Calculated properties

Task: estimate the PBE result for a neutral C vacancy in Hf4Al2CN in P-3m1 (32-atom cell).
Answer: electronic DOS in a window of about ±0.4 eV centered on the Fermi energy 0.406 states/eV per atom